Computed values

Crystal & Space group & System & Functional & Result & expt. \\
\hline
rhombohedral AlO3Y & No. 167 & - & GGA-PBEsol & unit-cell parameter a 5.257 Å; lattice constant c 12.60 Å; density 5.417 g/cc; mean nearest-neighbour distance 1.956 Å; shortest O–neighbor distance in the first coordination shell 1.888 Å; longest center-to-vertex distance in the O coordination polyhedron 1.888 Å & AlO3Y (orthorhombic, Pnma): density 5.35 g/cm³ (single crystal, undoped) \\
orthorhombic ordered Si0.5Ge0.5 & No. 51 & - & GGA-PBEsol & unit-cell parameter a 3.926 Å; cell length b 3.935 Å; lattice constant c 5.552 Å; density 3.900 g/cc; mean nearest-neighbour distance 2.388 Å; shortest Si–neighbor distance in the first coordination shell 2.369 Å & - \\
rhombohedral ordered ZnS0.5Te0.5 & No. 160 & biaxially strained by +1.6% in the (0001) plane & GGA-PBEsol & unit-cell parameter a 4.111 Å; lattice constant c 19.67 Å; density 5.025 g/cc; mean nearest-neighbour distance 2.414 Å; shortest Zn–neighbor distance in the first coordination shell 2.313 Å; longest center-to-vertex distance in the Zn coordination polyhedron 2.623 Å & - \\
CoCu & P-6m2 & - & GGA-PBEsol & unit-cell parameter a 2.461 Å; lattice constant c 4.184 Å; density 9.269 g/cc; mean nearest-neighbour distance 2.461 Å; shortest Co–neighbor distance in the first coordination shell 2.461 Å; longest center-to-vertex distance in the Co coordination polyhedron 2.529 Å & - \\
orthorhombic CSiTa & No. 43 & pressurized to 1.5 GPa & GGA-PBE & unit-cell parameter a 5.311 Å; lattice constant c 7.573 Å; density 10.03 g/cc; mean nearest-neighbour distance 2.031 Å & - \\
trigonal AsGaInN & No. 156 & biaxially strained by +0.8% in the (0001) plane & GGA-PBEsol & unit-cell parameter a 3.635 Å; lattice constant c 6.577 Å; density 6.035 g/cc; mean nearest-neighbour distance 2.243 Å; shortest In–neighbor distance in the first coordination shell 2.166 Å; longest center-to-vertex distance in the In coordination polyhedron 2.166 Å & - \\
Ti4TaGa4Al & C2/m & - & GGA-PBE & unit-cell parameter a 8.985 Å; cell length b 3.989 Å; lattice constant c 8.947 Å; density 7.026 g/cc; mean nearest-neighbour distance 2.801 Å; conventional-cell β 90.31 ° & - \\
orthorhombic ordered Ta0.5Nb0.5P & No. 25 & under uniaxial strain of +1.6% in the [010] direction & GGA-PBE & unit-cell parameter a 3.304 Å; cell length b 3.389 Å; lattice constant c 5.725 Å; density 8.697 g/cc; mean nearest-neighbour distance 2.551 Å; shortest Ta–neighbor distance in the first coordination shell 2.550 Å & - \\
AgLiTaNbO6 & R3 & -2% uniaxial strain along [0001] & GGA-PBE & unit-cell parameter a 5.460 Å; lattice constant c 13.78 Å; density 6.787 g/cc; mean nearest-neighbour distance 1.985 Å; shortest Li–neighbor distance in the first coordination shell 2.179 Å; longest center-to-vertex distance in the Li coordination polyhedron 2.314 Å & - \\
trigonal Te2Zr & No. 164 & - & PBE+D3(BJ) & unit-cell parameter a 3.878 Å; lattice constant c 6.543 Å; density 6.751 g/cc; mean nearest-neighbour distance 2.887 Å; min. NN distance for Zr 2.887 Å & a = 3.95 Å (CdI2 type), density 6.38 g/cm³ \\
rhombohedral C6DyFe12 & No. 166 & - & GGA-PBE & unit-cell parameter a 9.137 Å; lattice constant c 7.416 Å & - \\
Si2C & P3m1 & at 6 GPa & GGA-PBEsol & unit-cell parameter a 3.011 Å; lattice constant c 18.49 Å; density 3.119 g/cc; mean nearest-neighbour distance 1.962 Å; shortest Si–neighbor distance in the first coordination shell 1.851 Å; longest center-to-vertex distance in the Si coordination polyhedron 2.496 Å & - \\